tetragonal LaNi<sub>2</sub>P<sub>2</sub> in I4/mmm, no. 139 by r2SCAN => crystallographic density D<sub>x</sub> 6.59 g/cc, energy above the convex hull of competing phases 14 meV/atom, E<sub>coh</sub> 5.06 eV atom⁻¹, DOS at E<sub>F</sub> 0.61 per eV per atom
orthorhombic AuBr (gold monobromide) in Cmme, no. 67 by r2SCAN+D4 => crystallographic density D<sub>x</sub> 8.16 g/cc [experiment: AuBr (phase not stated): density = 7.9 g/cm³]
rhombohedral RbSrF<sub>3</sub> (rubidium strontium fluoride) in R3c, no. 161 by r2SCAN => crystallographic density D<sub>x</sub> 3.75 g/cc, energy above the convex hull of competing phases 48 meV/atom, E<sub>coh</sub> 4.68 eV atom⁻¹
orthorhombic ReNF in Pmn2<sub>1</sub>, no. 31, no spin by r2SCAN => crystallographic density D<sub>x</sub> 10.41 g/cc, E<sub>coh</sub> 5.30 eV atom⁻¹, DOS at E<sub>F</sub> 0.24 per eV per atom
orthorhombic FeTa<sub>3</sub>O<sub>2</sub> in Cmcm, no. 63, no spin by PBE => crystallographic density D<sub>x</sub> 14.12 g/cc, E<sub>coh</sub> 6.85 eV atom⁻¹, DOS at E<sub>F</sub> 0.60 per eV per atom
perovskite NaCoF<sub>3</sub> by r2SCAN+U => crystallographic density D<sub>x</sub> 3.94 g/cc, energy above the convex hull of competing phases -28 meV/atom
hexagonal CaPdSb in P6<sub>3</sub>/mmc, no. 194 by r2SCAN => crystallographic density D<sub>x</sub> 6.00 g/cc, energy above the convex hull of competing phases 68 meV/atom, E<sub>coh</sub> 3.85 eV atom⁻¹, DOS at E<sub>F</sub> 0.97 per eV per atom
rhombohedral Mn<sub>5</sub>O<sub>8</sub> in R-3m, no. 166 by r2SCAN+U => crystallographic density D<sub>x</sub> 4.70 g/cc [experiment: Mn5O8 (monoclinic, C2/m): density = 4.85 g/cm³ (293 K)]
rutile-type vanadium(II) fluoride by r2SCAN+rVV10 => crystallographic density D<sub>x</sub> 4.02 g/cc, energy above the convex hull of competing phases -110 meV/atom, E<sub>coh</sub> 5.29 eV atom⁻¹ [experiment: density = 3960 kg/m³ (tetragonal)]
tetragonal LiBF<sub>4</sub> (lithium fluoroborate) in P-42m, no. 111 by r2SCAN+rVV10 => crystallographic density D<sub>x</sub> 2.36 g/cc, energy above the convex hull of competing phases 55 meV/atom, E<sub>coh</sub> 5.06 eV atom⁻¹ [experiment: LiBF4 (orthorhombic): density = 1.967 g/cm³]
orthorhombic NaFeF<sub>3</sub> (sodium iron trifluoride) in Cmcm, no. 63 by PBE => crystallographic density D<sub>x</sub> 3.68 g/cc, energy above the convex hull of competing phases 73 meV/atom, E<sub>coh</sub> 4.13 eV atom⁻¹
orthorhombic SiNH in Iba2, no. 45 by r2SCAN => crystallographic density D<sub>x</sub> 1.85 g/cc, energy above the convex hull of competing phases 10 meV/atom, E<sub>coh</sub> 4.67 eV atom⁻¹
cubic RbBiF<sub>6</sub> (rubidium hexafluorobismuthate) in Fm-3m, no. 225 by r2SCAN => crystallographic density D<sub>x</sub> 3.08 g/cc, energy above the convex hull of competing phases 34 meV/atom, E<sub>coh</sub> 3.37 eV atom⁻¹
tetragonal K<sub>3</sub>AuH<sub>5</sub> in I4/mcm, no. 140 by r2SCAN => crystallographic density D<sub>x</sub> 3.24 g/cc, energy above the convex hull of competing phases 58 meV/atom, E<sub>coh</sub> 2.17 eV atom⁻¹, DOS at E<sub>F</sub> 0.17 per eV per atom
trigonal LiAc(SO<sub>4</sub>)<sub>2</sub> in P-3m1, no. 164 by r2SCAN => crystallographic density D<sub>x</sub> 4.40 g/cc, energy above the convex hull of competing phases 4 meV/atom, E<sub>coh</sub> 5.06 eV atom⁻¹
stannite copper manganese tin selenide in I-42m, no. 121 by r2SCAN+rVV10 => crystallographic density D<sub>x</sub> 5.48 g/cc, energy above the convex hull of competing phases 20 meV/atom [experiment: density = 5.43 g/cm³ (tetragonal, X-ray density)]
rhombohedral CaPt<sub>5</sub>Sb in R-3m, no. 166 by r2SCAN => crystallographic density D<sub>x</sub> 14.77 g/cc, energy above the convex hull of competing phases 58 meV/atom, E<sub>coh</sub> 5.28 eV atom⁻¹, DOS at E<sub>F</sub> 0.70 per eV per atom
monoclinic ordered Mg<sub>0.8</sub>Cd<sub>0.2</sub>S in C2/m, no. 12 by r2SCAN+rVV10 => crystallographic density D<sub>x</sub> 3.41 g/cc, energy above the convex hull of competing phases 22 meV/atom, E<sub>coh</sub> 3.89 eV atom⁻¹
Th<sub>2</sub>I<sub>5</sub>BrCl<sub>2</sub> in P1, triclinic by r2SCAN+rVV10 => crystallographic density D<sub>x</sub> 5.89 g/cc, energy above the convex hull of competing phases 36 meV/atom, E<sub>coh</sub> 4.14 eV atom⁻¹
monoclinic BaCu<sub>2</sub>ThTe<sub>4</sub> in C2/m, no. 12 by PBEsol => crystallographic density D<sub>x</sub> 6.90 g/cc
hexagonal Ra<sub>2</sub>GdWO<sub>6</sub> in P6<sub>3</sub>/mmc, no. 194 by r2SCAN+U => crystallographic density D<sub>x</sub> 9.04 g/cc, energy above the convex hull of competing phases 46 meV/atom
monoclinic Se<sub>2</sub>S in C2, no. 5 by r2SCAN+rVV10 => crystallographic density D<sub>x</sub> 4.04 g/cc, energy above the convex hull of competing phases 35 meV/atom, E<sub>coh</sub> 2.79 eV atom⁻¹
orthorhombic NaCuS in Cmcm, no. 63 by r2SCAN+rVV10 => crystallographic density D<sub>x</sub> 3.47 g/cc, energy above the convex hull of competing phases 76 meV/atom, E<sub>coh</sub> 3.51 eV atom⁻¹
monoclinic LiAlW<sub>2</sub>O<sub>8</sub> in P2, no. 3 by r2SCAN => crystallographic density D<sub>x</sub> 7.17 g/cc, E<sub>coh</sub> 6.21 eV atom⁻¹